Computed values

compound; symmetry; system; method; remark; result
Al–O bond cleavage in adsorbed AlO on Ru(0001), leaving Al* and O*; -; -; r²SCAN+rVV10//rev-vdW-DF2; the same calculation in rev-vdW-DF2 missed its lab check; forward barrier E_a,fwd, referenced to the adsorbed reactant 0.42 eV
CHCH(C)O on the (111) surface of molybdenum; -; -; rev-vdW-DF2; this method missed its lab check; ΔE_f (vs. CH4(g), H2O(g), H2(g)) 1.89 eV
oxidative attack of H2O2 on the Ge–Si bond of the GeH(OH)2–SiH3 cluster model of SiGe in water; -; 3 further explicit waters, etchant at 1 mol/L, multistep oxidation; ωB97M-V/C-PCM//B3LYP-D4; "this method missed its lab check; in ωB97M-V/SMD it lies below a neighboring minimum, so is no barrier from that side"; relative Gibbs free energy of TS1 (Si-O bond forming and 2 H transfers, 25 °C, separated reactants set to zero) 76.9 kJ mol⁻¹
1-dimethylamino-2-propanol adsorbed on hydroxylated α-Al2O3(0001), with 15.3 bridging OH per nm²; -; coverage 0.73 per nm², intact; HSE06-D3//r²SCAN+rVV10; not checked against measurements; binding energy to the surface (negative if bound) -1.07 eV
amorphous InGaZnO4 with 6.9 OH groups/nm²; -; "surface Ga atom (bonded to 3 O, and to Cl of the adsorbate; 1.1 Å below the adsorbate-free surface's top heavy atom) beside reacted MoO2Cl2 (split into ClMoO2 (on O) and Cl (on Ga)), coverage 0.86 per nm²"; r²SCAN ΔSCF on r²SCAN+rVV10 geometries; "its lab check passed, but had no case like this; one small patch, and a learned potential made the glass; the surface is metastable, as it has a lower form; other products may be lower"; "Ga 2p3/2 CLS relative to the substrate component 0.81 eV; Ga 2p3/2 XPS shift due to initial-state effects, measured from the substrate's own peak 0.48 eV; Ga 2p3/2 core-level shift from the substrate line (final-state part only) 0.33 eV"
sublimation 1/2 Cu2(C9H18N2)2(OtBu)2(s) → CuC13H27N2O(g) (C9H18N2 has SMILES CC(C)N1[C-]=[N+](C(C)C)CC1); -; molecular crystal, space group P21/c, 2 formula units per primitive cell; r²SCAN-D4//rev-vdW-DF2; the same calculation in rev-vdW-DF2 missed its lab check on differences between like compounds; "static sublimation energy without vibrational contributions 138.9 kJ mol⁻¹; latent heat of sublimation at 298 K, estimated by subtracting 2RT from the static energy 134.0 kJ mol⁻¹"
hydroxylated α-cristobalite SiO2(101) (4.9 OH/nm², single silanols); -; etch step (*O)3SiH + H2O(g) → (*O)3Si(OH) + H2(g) (H2O replacing H), 1.63 nm² cell; r²SCAN+rVV10; this method missed its lab check on barriers; "E_act (adsorbed reactants → TS) 1.83 eV; barrier height relative to the separated reactants 1.10 eV; backward barrier from the surface-bound products 2.34 eV"
interstitial H in amorphous In-Ga oxide (In:Ga = 1:5); -; charge -1, as a hydroxyl whose O is bonded to Ga at 1.87 Å, Ga at 2.14 Å, with the next O 2.04 Å from H; DFT-r2SCAN; "a learned potential made the glass; this method's wavenumbers just missed their lab check"; "harmonic O–H stretch wavenumber 3656 cm-1; length of the O–H bond 0.971 Å; Bader charge on H 0.60 e"
orthorhombic HfZrO4 (HZO); #65; Ta at an interstitial site; G0W0 from r²SCAN + r²SCAN relaxation energies; "a lower state may be missing; spin-orbit coupling matters here, and is left out; less sure for a partly filled d or f shell; the host's gap may be too narrow; not converged with the cell's size; not checked against measurements"; charge-state transition level (−/0) referenced to the VBM 4.64 eV
cubic CdTe (cadmium telluride); #216; In_Cd at the (111) CTB, a rotation twin, charge +1; DFT-r2SCAN; not checked against measurements; "dopant segregation energy at the site closest to the fault plane, taken from the side of the polar fault with the lower dopant energy, negative values meaning segregation is favored 0.006 eV; minimum segregation energy over sites near the planar fault, for the side of the polar fault on which the defect has the lower energy, negative if bound to the fault 0.001 eV"
amorphous In-Ga-Zn oxide (In:Ga:Zn = 1:1:2); -; "Ga atom (bonded to 4 O; 3.59 Å from the defect) at an O vacancy (charge +2; the missing O was bonded to 2 Ga and 1 Zn; nearest metals Zn at 1.9 Å, Ga at 2.2 Å, Zn at 2.5 Å, Zn at 2.6 Å and Ga at 2.9 Å)"; DFT-r2SCAN; "not checked against measurements; a learned potential made the glass; includes a lasting rearrangement of the glass; without the cell's charged background, about 0.2 eV higher per unit of positive charge; with the core hole its sign may differ"; "initial-state Ga 1s core-level binding energy shift relative to the Ga average in the defect-free film 0.08 eV; initial-state contribution to the Ga 1s binding energy shift, referenced to the same atom with no defect present 0.23 eV"
an isolated pair of neutral Nb and Ba atoms; -; lowest electronic state found, relative to the separate atoms; scalar-relativistic PBE0; not checked against measurements; "interatomic potential at 2.4 Å -0.744 eV; interatomic potential at 2.6 Å -1.219 eV"
a-Si3N4 with 4.3 NH2/nm² and 4.3 NH/nm²; -; "reaction C2H5S2* + H* → ethanedithiol at a full inhibitor layer of 1,2-ethanedithiol (bound by ethanedithiol + NH2* → C2H5S2* + NH3; 3.4 per nm²), 1.16 nm² cell"; optB88-vdW//r²SCAN+rVV10; "r2SCAN+rVV10 missed its lab check on layers' densities and losses; a lower path may exist; its edge-sharing tetrahedra may be unusually reactive; one patch of a glass that a learned potential made; the products lie above the transition state; the reference surface relaxed to a lower form; the slab has a lower form"; reaction barrier 2.27 eV
third intermediate in the aqueous cleavage of the Si-N bond of Si(NH2)2F-NHSiH3 (a cluster model of silicon nitride) by HCl; -; "3 further explicit waters, etchant at 1 mol/L, its parts already together, associative path; at this point: adduct"; ωB97M-V/SMD//B3LYP-D4; -; "Si-N Wiberg bond order (bond to the leaving group) 0.47; IAO-derived charge of the silicon center 1.83 e; charge of the departing N atom in the intrinsic atomic orbital basis -0.95 e; WBI(Si–O, new bond) 0.75"
gaseous ZnFCl; -; name: chlorofluorozinc; B2GP-PLYP-D3(BJ)//ωB97X-D3(BJ); -; vertical IP 12.13 eV
single Na atom on suspended single-layer 1H-MoS2 with one V_S in the top face; -; -; rev-vdW-DF2 on r²SCAN+rVV10 geometries; not checked against measurements; "E_b(top→bottom) through the sheet, referenced to the landing site 7.50 eV; out-of-plane diffusion barrier across the sheet from the bottom side, from the landing site 7.20 eV"